- SiMe2(NMe2)2 adsorbed on Ru(0001), with a quarter layer of O in hcp hollows (2×2), molecular adsorption, coverage 0.99 nm⁻²: r2SCAN+rVV10 substrate deformation energy E$_{def}$,sub 0.02 eV, adsorbate preparation energy 0.36 eV, interaction energy of the strained adsorbate and surface in the distortion/interaction analysis -1.90 eV, nonlocal dispersion contribution to the adsorption energy -0.80 eV
- AlMe2Cl adsorbed on chlorinated monoclinic HfO2(-111), with 2.3 terminal Cl and 6.9 bridging Cl per nm², molecular adsorption, coverage 0.76 nm⁻²: r2SCAN+rVV10 substrate deformation energy E$_{def}$,sub 0.11 eV, adsorbate preparation energy 0.19 eV, interaction energy of the strained adsorbate and surface in the distortion/interaction analysis -1.09 eV, nonlocal dispersion contribution to the adsorption energy -0.31 eV
- SiCl4 adsorbed on hydroxylated MgO(111), with 13.1 bridging OH per nm², coverage 1.09 per nm², intact: r2SCAN+rVV10 (remark: a bond of the surface opens) substrate deformation energy E$_{def}$,sub 1.98 eV, adsorbate preparation energy 3.58 eV, interaction energy of the strained adsorbate and surface in the distortion/interaction analysis -6.23 eV, nonlocal dispersion contribution to the adsorption energy -0.39 eV, change in zero-point vibrational energy on adsorption 0.02 eV, highest harmonic wavenumber of the adsorbate 742 1/cm
- H$_{2}$O adsorbed on bare 4H-SiC(11$\bar{2}$0), molecular adsorption, coverage 0.93 nm⁻²: r2SCAN+rVV10 (remark: the search probably missed a loosely bound state; at best metastable, as a reacted form is lower in r2SCAN+rVV10) substrate deformation energy E$_{def}$,sub 1.70 eV, adsorbate preparation energy 0.07 eV, interaction energy of the strained adsorbate and surface in the distortion/interaction analysis 0.09 eV, nonlocal dispersion contribution to the adsorption energy -0.17 eV, change in zero-point vibrational energy on adsorption 0.12 eV, highest harmonic wavenumber of the adsorbate 3382 1/cm
- tris(N,N'-diisopropylformamidinato)indium adsorbed on α-cristobalite SiO2(101) with 4.9 single silanols per nm², coverage 0.61 per nm², intact: r2SCAN+rVV10 substrate deformation energy E$_{def}$,sub 0.21 eV, adsorbate preparation energy 0.39 eV, interaction energy of the strained adsorbate and surface in the distortion/interaction analysis -1.67 eV, nonlocal dispersion contribution to the adsorption energy -0.80 eV
- octafluorocyclobutane adsorbed on bare Cu(111), molecular adsorption, coverage 1.14 nm⁻²: r2SCAN+rVV10 substrate deformation energy E$_{def}$,sub 0.00 eV, adsorbate preparation energy 0.01 eV, interaction energy of the strained adsorbate and surface in the distortion/interaction analysis -0.39 eV, nonlocal dispersion contribution to the adsorption energy -0.32 eV
- WCl$_{5}$ on free-standing single-layer h-BN, molecular adsorption, coverage 0.74 nm⁻²: r2SCAN+rVV10 substrate deformation energy E$_{def}$,sub 0.01 eV, adsorbate preparation energy 0.11 eV, interaction energy of the strained adsorbate and surface in the distortion/interaction analysis -0.57 eV, nonlocal dispersion contribution to the adsorption energy -0.37 eV, change in zero-point vibrational energy on adsorption 0.02 eV, highest harmonic wavenumber of the adsorbate 445 1/cm
- tBuCOOH adsorbed on bare θ-TaN(0001), ending in Ta, molecular adsorption, coverage 1.12 nm⁻²: r2SCAN+rVV10 (remark: the surface is metastable, as it has a lower form; at best metastable, as a reacted form is lower in r2SCAN+rVV10) substrate deformation energy E$_{def}$,sub 0.15 eV, adsorbate preparation energy 4.39 eV, interaction energy of the strained adsorbate and surface in the distortion/interaction analysis -7.63 eV, nonlocal dispersion contribution to the adsorption energy -0.61 eV
- ZnMe2 adsorbed on hydroxylated α-Al2O3(0001), with 15.3 bridging OH per nm², coverage 0.73 per nm², intact: r2SCAN+rVV10 substrate deformation energy E$_{def}$,sub 0.11 eV, adsorbate preparation energy 0.49 eV, interaction energy of the strained adsorbate and surface in the distortion/interaction analysis -1.38 eV, nonlocal dispersion contribution to the adsorption energy -0.30 eV
- SiMe3(NHSiMe3) adsorbed on bare Co(0001), molecular adsorption, coverage 0.68 nm⁻²: r2SCAN+rVV10 (remark: at best metastable, as a reacted form is lower in r2SCAN+rVV10) substrate deformation energy E$_{def}$,sub 0.02 eV, adsorbate preparation energy 0.07 eV, interaction energy of the strained adsorbate and surface in the distortion/interaction analysis -0.89 eV, nonlocal dispersion contribution to the adsorption energy -0.63 eV
- CF$_{3}$ adsorbed on clean Si(100)-(2×2), primitive cell, buckled dimers, molecular adsorption, coverage 0.85 nm⁻²: r2SCAN+rVV10 (remark: at best metastable, as a reacted form is lower in r2SCAN+rVV10) substrate deformation energy E$_{def}$,sub 0.39 eV, adsorbate preparation energy 0.20 eV, interaction energy of the strained adsorbate and surface in the distortion/interaction analysis -3.51 eV, nonlocal dispersion contribution to the adsorption energy -0.15 eV, change in zero-point vibrational energy on adsorption 0.03 eV, highest harmonic wavenumber of the adsorbate 1146 1/cm
- ZnEt2 adsorbed on hydroxylated wurtzite ZnO(10-10), with 3.0 terminal OH, 3.0 bridging OH and 3.0 H2O per nm², molecular adsorption, coverage 0.75 nm⁻²: r2SCAN+rVV10 substrate deformation energy E$_{def}$,sub 0.07 eV, adsorbate preparation energy 0.09 eV, interaction energy of the strained adsorbate and surface in the distortion/interaction analysis -0.99 eV, nonlocal dispersion contribution to the adsorption energy -0.44 eV
- SiF$_{2}$ adsorbed on clean Ge(100)-(2×2), primitive cell, buckled dimers, molecular adsorption, coverage 0.78 nm⁻²: r2SCAN+rVV10 substrate deformation energy E$_{def}$,sub 0.85 eV, adsorbate preparation energy 0.02 eV, interaction energy of the strained adsorbate and surface in the distortion/interaction analysis -2.90 eV, nonlocal dispersion contribution to the adsorption energy -0.18 eV, change in zero-point vibrational energy on adsorption 0.06 eV, highest harmonic wavenumber of the adsorbate 899 1/cm
- MeSH adsorbed on a free monolayer of MoS2, molecular adsorption, coverage 0.72 nm⁻²: r2SCAN+rVV10 substrate deformation energy E$_{def}$,sub 0.00 eV, adsorbate preparation energy 0.00 eV, interaction energy of the strained adsorbate and surface in the distortion/interaction analysis -0.27 eV, nonlocal dispersion contribution to the adsorption energy -0.18 eV, change in zero-point vibrational energy on adsorption 0.02 eV, highest harmonic wavenumber of the adsorbate 3136 1/cm
- BF$_{3}$ on clean amorphous InGaZnO$_{4}$, molecular adsorption, coverage 0.86 nm⁻²: r2SCAN+rVV10 (remark: one small patch, and a learned potential made the glass) substrate deformation energy E$_{def}$,sub 0.51 eV, adsorbate preparation energy 2.16 eV, interaction energy of the strained adsorbate and surface in the distortion/interaction analysis -4.57 eV, nonlocal dispersion contribution to the adsorption energy -0.17 eV, change in zero-point vibrational energy on adsorption 0.02 eV, highest harmonic wavenumber of the adsorbate 1300 1/cm
- trimethyl(pyrrolidino)silane adsorbed on bare Cu2O(111), molecular adsorption, coverage 0.81 nm⁻²: r2SCAN+rVV10 substrate deformation energy E$_{def}$,sub 0.53 eV, adsorbate preparation energy 0.40 eV, interaction energy of the strained adsorbate and surface in the distortion/interaction analysis -2.58 eV, nonlocal dispersion contribution to the adsorption energy -0.68 eV
- iPrOH adsorbed on hydroxylated monoclinic ZrO2(-111), with 4.5 bridging OH per nm², coverage 0.75 per nm², intact: r2SCAN+rVV10 (remark: a bond of the surface opens) substrate deformation energy E$_{def}$,sub 0.73 eV, adsorbate preparation energy 0.26 eV, interaction energy of the strained adsorbate and surface in the distortion/interaction analysis -2.39 eV, nonlocal dispersion contribution to the adsorption energy -0.33 eV
- RuO$_{4}$ adsorbed on the Mo(110)(2×1)-O surface with O in threefold hollows at 1/2 ML, molecular adsorption, coverage 0.89 nm⁻²: r2SCAN+rVV10 (remark: partly dissociated, with a bond stretched by over 18%; at best metastable, as a reacted form is lower in r2SCAN+rVV10; a bond of the surface opens) substrate deformation energy E$_{def}$,sub 0.86 eV, adsorbate preparation energy 7.94 eV, interaction energy of the strained adsorbate and surface in the distortion/interaction analysis -15.48 eV, nonlocal dispersion contribution to the adsorption energy -0.58 eV, change in zero-point vibrational energy on adsorption -0.01 eV, highest harmonic wavenumber of the adsorbate 1010 1/cm
- AlMe2(OiPr) adsorbed on fluorinated β-Ga2O3(010), with 2.9 terminal F and 8.7 bridging F per nm², coverage 0.73 per nm², intact: r2SCAN+rVV10 (remark: the surface is metastable, as it has a lower form; at best metastable, as a reacted form is lower in r2SCAN+rVV10; a bond of the surface opens) substrate deformation energy E$_{def}$,sub 1.83 eV, adsorbate preparation energy 0.89 eV, interaction energy of the strained adsorbate and surface in the distortion/interaction analysis -6.08 eV, nonlocal dispersion contribution to the adsorption energy -0.65 eV
- RuCp2 adsorbed on bare AlN(10-10), coverage 1.08 per nm², intact: r2SCAN+rVV10 (remark: partly dissociated, with a bond stretched by over 18%) substrate deformation energy E$_{def}$,sub 0.98 eV, adsorbate preparation energy 4.75 eV, interaction energy of the strained adsorbate and surface in the distortion/interaction analysis -7.08 eV, nonlocal dispersion contribution to the adsorption energy -0.81 eV
- RuO$_{4}$ precursor or gas species adsorbed on hydroxylated anatase TiO$_{2}$(001), terminal OH site density 4.7/nm², molecular adsorption, coverage 0.78 nm⁻²: r2SCAN+rVV10 (remark: the real surface's reconstruction is left out) substrate deformation energy E$_{def}$,sub 0.02 eV, adsorbate preparation energy 0.01 eV, interaction energy of the strained adsorbate and surface in the distortion/interaction analysis -0.58 eV, nonlocal dispersion contribution to the adsorption energy -0.27 eV, change in zero-point vibrational energy on adsorption 0.02 eV, highest harmonic wavenumber of the adsorbate 988 1/cm
- atomic Cl adsorbed on fluorinated rutile GeO2(110), with 5.6 terminal F and 5.6 bridging F per nm², 0.93/nm² coverage: r2SCAN+rVV10 substrate deformation energy E$_{def}$,sub 0.00 eV, interaction energy of the strained adsorbate and surface in the distortion/interaction analysis -0.20 eV, nonlocal dispersion contribution to the adsorption energy -0.10 eV, change in zero-point vibrational energy on adsorption 0.01 eV
- NEt3 adsorbed on Si0.5Ge0.5(100)-(2×1), with one H on each dimer atom, molecular adsorption, coverage 0.82 nm⁻²: r2SCAN+rVV10 (remark: one random arrangement of the alloy) substrate deformation energy E$_{def}$,sub 0.00 eV, adsorbate preparation energy 0.02 eV, interaction energy of the strained adsorbate and surface in the distortion/interaction analysis -0.43 eV, nonlocal dispersion contribution to the adsorption energy -0.33 eV
- BF3 adsorbed on β-Si3N4(0001) with 6.0 OH and 6.0 NH per nm², coverage 0.67 per nm², intact: r2SCAN+rVV10 (remark: the surface is metastable, as it has a lower form; a bond of the surface opens) substrate deformation energy E$_{def}$,sub 1.47 eV, adsorbate preparation energy 1.84 eV, interaction energy of the strained adsorbate and surface in the distortion/interaction analysis -4.22 eV, nonlocal dispersion contribution to the adsorption energy -0.21 eV, change in zero-point vibrational energy on adsorption 0.02 eV, highest harmonic wavenumber of the adsorbate 1193 1/cm
- HCOOH adsorbed on a-Si$_{2}$N$_{2}$O (1.7 NH$_{2}$ nm⁻², 3.4 OH nm⁻², 3.4 NH nm⁻²), molecular adsorption, coverage 0.85 nm⁻²: r2SCAN+rVV10 (remark: one small patch, and a learned potential made the glass; the surface is metastable, as it has a lower form) substrate deformation energy E$_{def}$,sub 0.16 eV, adsorbate preparation energy 0.19 eV, interaction energy of the strained adsorbate and surface in the distortion/interaction analysis -1.31 eV, nonlocal dispersion contribution to the adsorption energy -0.20 eV, change in zero-point vibrational energy on adsorption 0.02 eV, highest harmonic wavenumber of the adsorbate 3015 1/cm
- AlMe2Cl adsorbed on bare NiSi(010), in the setting Pnma, whose b is the shortest axis, coverage 0.89 per nm², intact: r2SCAN+rVV10 (remark: the thin slab distorts; the surface is metastable, as it has a lower form; at best metastable, as a reacted form is lower in r2SCAN+rVV10) substrate deformation energy E$_{def}$,sub 0.21 eV, adsorbate preparation energy 1.69 eV, interaction energy of the strained adsorbate and surface in the distortion/interaction analysis -3.78 eV, nonlocal dispersion contribution to the adsorption energy -0.45 eV
- iPrOH adsorbed on TiN(111), with a full layer of O in the places of the next N, and H on one O in three, molecular adsorption, coverage 1.08 nm⁻²: r2SCAN+rVV10 (remark: an idealized termination) substrate deformation energy E$_{def}$,sub 0.11 eV, adsorbate preparation energy 0.06 eV, interaction energy of the strained adsorbate and surface in the distortion/interaction analysis -1.01 eV, nonlocal dispersion contribution to the adsorption energy -0.30 eV
- Ga(CH3)3 on bare Ti(0001), molecular adsorption, coverage 0.84 nm⁻²: r2SCAN+rVV10 (remark: the slab's magnetism is unchecked; the slab's magnetism is probably much exaggerated; at best metastable, as a reacted form is lower in r2SCAN+rVV10) substrate deformation energy E$_{def}$,sub 0.63 eV, adsorbate preparation energy 1.83 eV, interaction energy of the strained adsorbate and surface in the distortion/interaction analysis -4.41 eV, nonlocal dispersion contribution to the adsorption energy -0.43 eV
- atomic Br/RuAl(110), clean surface, 1.00/nm² coverage: r2SCAN+rVV10 substrate deformation energy E$_{def}$,sub 0.12 eV, interaction energy of the strained adsorbate and surface in the distortion/interaction analysis -3.66 eV, nonlocal dispersion contribution to the adsorption energy -0.19 eV, change in zero-point vibrational energy on adsorption 0.02 eV, highest harmonic wavenumber of the adsorbate 211 1/cm
- NH3 adsorbed on GaN(0001), with H on three in four of the top Ga atoms, coverage 0.95 per nm², intact: r2SCAN+rVV10 (remark: the slab has an unscreened polarization field) substrate deformation energy E$_{def}$,sub 0.28 eV, adsorbate preparation energy 0.01 eV, interaction energy of the strained adsorbate and surface in the distortion/interaction analysis -2.30 eV, nonlocal dispersion contribution to the adsorption energy -0.17 eV, change in zero-point vibrational energy on adsorption 0.13 eV, highest harmonic wavenumber of the adsorbate 3499 1/cm
- hydroxylated rutile SnO2(110) with 4.7 terminal OH and 4.7 bridging OH per nm², with Mo(CO)6 adsorbed, associative (non-dissociative) adsorption at 0.78 nm⁻²: r2SCAN+rVV10 substrate deformation energy E$_{def}$,sub 0.02 eV, adsorbate preparation energy 0.06 eV, interaction energy of the strained adsorbate and surface in the distortion/interaction analysis -0.53 eV, nonlocal dispersion contribution to the adsorption energy -0.40 eV
- AlCl3 adsorbed on hydroxylated bixbyite In2O3(111) with 3.4 × 10¹⁴ bridging OH per cm², associative (non-dissociative) adsorption at 0.56 nm⁻²: r2SCAN+rVV10 (remark: at best metastable, as a reacted form is lower in r2SCAN+rVV10) substrate deformation energy E$_{def}$,sub 0.63 eV, adsorbate preparation energy 1.01 eV, interaction energy of the strained adsorbate and surface in the distortion/interaction analysis -4.91 eV, nonlocal dispersion contribution to the adsorption energy -0.41 eV, change in zero-point vibrational energy on adsorption 0.04 eV, highest harmonic wavenumber of the adsorbate 715 1/cm